Simulation summary

| crystal | space group | case | method | result |
|---|---|---|---|---|
| CuRuRhNiAl4 | Pmm2, No. 25 | +2.25% shear strain between [100] and [010] | r2SCAN | density of states within about 0.2 eV of the Fermi energy 0.430 states/eV per atom; elastic strain energy 2.666 meV per atom; shear stress 2.942 GPa |
| bcc lanthanum | - | at 1 GPa | PBE | density of states within about 0.2 eV of the Fermi energy 2.698 states/eV per atom; average electron speed at the Fermi level 3.158 10⁵ m/s |
| LaPtCdCu | F-43m | - | PBE | density of states within about 0.2 eV of the Fermi energy 0.477 states/eV per atom; average electron speed at the Fermi level 6.005 10⁵ m/s |
| MgLaNi2S6 | Fm-3m, No. 225 | - | PBEsol | density of states within about 0.2 eV of the Fermi energy 0.653 states/eV per atom |
| Zr4NbN5 | R-3m | - | SCAN | density of states within about 0.2 eV of the Fermi energy 0.324 states/eV per atom |
| NbVC | P3m1, No. 156 | - | r2SCAN | density of states within about 0.2 eV of the Fermi energy 0.396 states/eV per atom; average electron speed at the Fermi level 2.514 10⁵ m/s |
| WSeO6 | - | 2D slab | PBE | density of states within about 0.2 eV of the Fermi energy 0.255 states/eV per atom |
| MgAuF3 | Pm-3m, No. 221 | - | WC | density of states within about 0.2 eV of the Fermi energy 0.579 states/eV per atom; arithmetic mean of the Voigt and Reuss shear moduli 36.26 GPa; Hill Young's modulus E_H 96.30 GPa; elastic constant C11 155.9 GPa; elastic constant C12 61.94 GPa; elastic constant C44 30.46 GPa |
| YbAu2In | Fm-3m, No. 225 | +0.75% biaxial strain in the (111) plane | LDA (VWN) | density of states within about 0.2 eV of the Fermi energy 1.167 states/eV per atom; average electron speed at the Fermi level 3.369 10⁵ m/s |
| ordered Ta0.25Nb0.75W | Cmmm, No. 65 | +2.25% shear strain between [001] and [010] | PBEsol | density of states within about 0.2 eV of the Fermi energy 0.665 states/eV per atom; elastic strain energy 2.939 meV per atom; shear stress 2.540 GPa |
| CoPt2NiGe4 | Pm, No. 6 | -0.8% uniaxial strain along [100] | vdW-DF-C09 | density of states within about 0.2 eV of the Fermi energy 0.378 states/eV per atom; elastic strain energy 0.356 meV per atom; uniaxial stress (+ tensile, − compressive) -0.983 GPa |
| In3AlN3As | P3m1, No. 156 | - | r2SCAN | density of states within about 0.2 eV of the Fermi energy 0.128 states/eV per atom |